formula, symmetry, functional, volume [Å³/atom]
Li2P2Te3S3, Cm, PBE, 29